Calculated properties

Task: estimate the r²SCAN with spin–orbit coupling result for Sc<sub>2</sub>GaF<sub>9</sub> (space group P-3m1, no. 164).
Answer: energy separation of the spin-split valence bands 0.00 meV, VB spin-splitting coefficient α 0.00 eV Å, magnitude of the conduction-band spin splitting 0.00 meV and conduction-band spin-splitting coefficient α 0.00 eV Å

Task: estimate the r2SCAN result for SrIn<sub>2</sub>As<sub>2</sub>O<sub>7</sub> (space group R32, no. 155).
Answer: calculated minimum direct energy gap 3.42 eV

Q: What does r2SCAN give for Y<sub>8</sub>PdGa<sub>2</sub> (space group C2/m, no. 12)?
A: The real part of the dielectric function at 633 nm is -2.7 and the optical dielectric constant (imaginary part, 633 nm) is 18.

Task: estimate the r²SCAN+U shifted to the HSE06 gap result for ZnFeNpO<sub>6</sub> (space group P-31c, no. 163).
Answer: long-wavelength limit of the optical refractive index n<sub>∞</sub> 2.47, high-frequency dielectric constant 6.09, RI at 589 nm 2.66, long-wavelength Δn 0.120, refractive-index anisotropy at 589 nm 0.155 and lowest photon energy with direct absorption coefficient α<sub>dir</sub> ≥ 1 μm⁻¹ 2.56 eV

Q: What does r2SCAN give for YAu2Si (space group Pnma)?
A: The compression modulus is 121 GPa.

Q: What does r2SCAN give for Ta4W3Rh (space group Pmmm)?
A: The stiffness matrix element C<sub>44</sub> is 132 GPa, the stiffness matrix element C<sub>55</sub> is 87.2 GPa and the stiffness matrix element C<sub>66</sub> is 92.6 GPa.

Q: What does r²SCAN+rVV10 give for LaFeB (space group P4/nmm)?
A: The L* is 75, the a* coordinate in CIELAB color space is 4, the CIE b* is 0.00 and the colour coordinate C* (CIELAB) is 4.

Task: estimate the r²SCAN+rVV10 result for Ag2AsTeS4 (space group P1).
Answer: avg. Bader vol. (Ag) 20.8 Å3, avg. Bader vol. (As) 22.9 Å3, avg. Bader vol. (Te) 29.7 Å3 and avg. Bader vol. (S) 26.1 Å3

Task: estimate the r²SCAN+U shifted to the HSE06 gap result for Ra<sub>2</sub>MnUO<sub>6</sub> (space group Fm-3m, no. 225).
Answer: 589 nm absorption coefficient due to k-conserving transitions 0.00 per μm and theoretical maximum power conversion efficiency of a 0.5 μm thick solar cell from direct absorption 1.2 %

Q: What does r²SCAN+rVV10 give for K<sub>2</sub>PtP<sub>2</sub> (space group Cmcm, no. 63)?
A: The electron effective mass is 1.00 m0.

Q: What does r²SCAN+U+rVV10 give for KYVBr<sub>6</sub> (space group P-31c, no. 163)?
A: The Curie point is 1.2 K, the magnetic transition temperature from mean-field theory (MFT) is 1.7 K, the Weiss temperature θ<sub>W</sub> is 1.7 K, the energy width of the spin-wave spectrum is 0.44 meV, the spin-wave stiffness is 2.0 meV Å² and the A<sub>ex</sub> is 0.01 pJ/m.

Task: estimate the r2SCAN result for ScMg2CBi (space group P4/mmm).
Answer: absolute value of the nuclear quadrupole coupling constant of bismuth 71.9 MHz and highest-frequency Bi NQR line 12.0 MHz

Q: What does r2SCAN give for YCo3Sn2 (space group P6/mmm) (remark: metallic, and in good metals electrons carry most of the heat)?
A: The Pugh's ratio B/G is 1.63, the speed of sound (longitudinal) is 5.10 km/s, the transverse elastic wave velocity v<sub>t</sub> is 2.96 km/s, the average speed of sound is 3.29 km/s, the θ<sub>Debye</sub> is 377 K and the minimum lattice contribution to the thermal conductivity is 0.91 W/(m·K).

Q: What does r2SCAN give for Hf<sub>3</sub>Cr<sub>2</sub>Ga<sub>6</sub> (space group Pmmn, no. 59)?
A: The density of states at the Fermi energy including spin-orbit interaction is 0.49 per eV per atom.

Q: What does r2SCAN give for KC<sub>3</sub>O<sub>4</sub>N<sub>5</sub> (space group P2<sub>1</sub>/c, no. 14)?
A: The m<sub>e</sub>* (⊥ ab) is 3.8 m0, the electron effective mass along [100] is 10 m0 and the electron effective mass along [010] is 21 m0.

Task: estimate the r²SCAN+rVV10 result for NiIr<sub>3</sub>Sb<sub>12</sub> (space group R-3, no. 148).
Answer: ρλ along the worst axis 74.3 ×10⁻¹⁶ Ω m²

Q: What does r²SCAN+rVV10 give for Rb<sub>3</sub>Ce<sub>2</sub>YTe<sub>6</sub> (space group C2/m, no. 12)?
A: The electron effective mass along [100] is 13 m0 and the electron effective mass along [010] is 13 m0.

Q: What does r²SCAN+rVV10 give for RbIn<sub>2</sub>Sn<sub>2</sub>Br<sub>7</sub> (space group Imm2, no. 44)?
A: The E_above_hull is 78 meV per atom, the atomisation energy per atom is 2.90 eV per atom, the D<sub>calc</sub> is 4.19 g/cm³ and the formation energy with SOC is -0.937 eV per atom.

Q: What does r2SCAN give for Na2(SH)Br (space group P21/m)?
A: The shortest H–S bond length is 1.35 angstrom, the shortest Na–S bond length is 2.87 angstrom and the shortest Na–Br bond length is 2.91 angstrom.

Q: What does r²SCAN+rVV10 give for NHS<sub>2</sub>O<sub>4</sub>Cl<sub>2</sub> (space group P2<sub>1</sub>/c, no. 14)?
A: The 2p-projected electron count per N site in the occupied bands is 4.2, the barycentre of the filled part of the N 2p band referenced to the valence band edge E<sub>v</sub> is -4.77 eV, the 1s-projected electron count per H site in the occupied bands is 0.5, the barycentre of the filled part of the H 1s band referenced to the valence band edge E<sub>v</sub> is -8.04 eV, the 3p-projected electron count per S site in the occupied bands is 1.5 and the barycentre of the filled part of the S 3p band referenced to the valence band edge E<sub>v</sub> is -6.42 eV.

Task: estimate the r2SCAN result for Rh<sub>4</sub>Zn (space group I4/m, no. 87).
Answer: compression modulus 242 GPa

Task: estimate the r2SCAN result for K<sub>2</sub>CrF<sub>8</sub> (space group C2/m, no. 12).
Answer: shortest Cr–F bond length 1.73 angstrom, nearest-neighbour spacing d(F–F) 1.98 angstrom and shortest K–F bond length 2.59 angstrom

Q: What does r2SCAN give for Y<sub>5</sub>CoRh<sub>4</sub> (space group P4/mmm, no. 123)?
A: The stiffness matrix element C<sub>11</sub> is 164 GPa, the stiffness matrix element C<sub>12</sub> is 84.3 GPa, the stiffness matrix element C<sub>13</sub> is 72.7 GPa, the stiffness matrix element C<sub>33</sub> is 165 GPa, the stiffness matrix element C<sub>44</sub> is 39.4 GPa and the stiffness matrix element C<sub>66</sub> is 39.9 GPa.

Task: estimate the r2SCAN result for SrBiO(BO<sub>3</sub>) (space group P2<sub>1</sub>/c, no. 14).
Answer: 2p-projected electron count per O site in the occupied bands 5.0 and barycentre of the filled part of the O 2p band referenced to the valence band edge E<sub>v</sub> -2.65 eV

Q: What does r2SCAN give for MnFe<sub>2</sub>SnN (space group P4/mmm, no. 123)?
A: The unsigned on-site spin magnetic moment (Mn, w/ SOC) is 3.03 Bohr magnetons, the unsigned on-site spin magnetic moment (Fe, w/ SOC) is 2.37 Bohr magnetons and the net spin magnetic moment including spin–orbit interaction is 1.75 μB per formula unit.

Task: estimate the r²SCAN+rVV10 result for RbPbCl<sub>3</sub> (space group R-3, no. 148).
Answer: energy separation between the two highest valence bands 0.21 eV

Q: What does r2SCAN give for Cs<sub>2</sub>S<sub>2</sub>O<sub>3</sub>·H<sub>2</sub>O (space group C2/m, no. 12)?
A: The electron effective mass is 6.40 m0.

Task: estimate the r2SCAN result for Ca<sub>2</sub>PtIn (space group P4/mmm, no. 123).
Answer: compression modulus 49 GPa

Task: estimate the r2SCAN result for BaCa<sub>2</sub>MgIn<sub>4</sub> (space group R-3m, no. 166).
Answer: L* 85, a* coordinate in CIELAB color space -2, CIE b* 7 and colour coordinate C* (CIELAB) 8

Task: estimate the r²SCAN+U result for KTlUI<sub>6</sub> (space group P-31c, no. 163).
Answer: magnetic moment 0.22 Bohr magnetons per atom

Q: What does r2SCAN give for Na7O2I3 (space group I4/mmm)?
A: The atomic volume is 22.8 Å^3/atom.

Task: estimate the r²SCAN+rVV10 result for AlSCl (space group C2/m, no. 12).
Answer: average Bader charge of Al 2.38 e, average Bader charge of S -1.56 e and average Bader charge of Cl -0.82 e